tetragonal CdCs3Cl5 (space group I4/mcm, #140)
functional: r²SCAN+rVV10
ρ: 3.69 g/cm^3
energy relative to competing phases: 28 meV/atom
E_coh: 3.19 eV/atom